Calculated properties

Within HSE06, a vacant yttrium site complexed with a germanium substitutional on yttrium (Va_{Y}–Ge_{Y}) in cubic Y2O3 in Ia-3 (charge -1, spin 1/2, on the Y site with 6 O at a mean 2.28 Å and the Y site with 6 O at a mean 2.28 Å, about C1 symmetry, nucleus: Y with 6 O at 2.20 to 2.50 Å, 2.22 Å from the atom with the most spin) (remark: this charge is never the stable one; the isotropic part lacks core polarization) is found to have an isotropic hyperfine constant a of yttrium-89 of 8.38 MHz and a ⁸⁹Y dipolar hyperfine coupling constant T (A∥ = A_iso + 2T) of -0.24 MHz.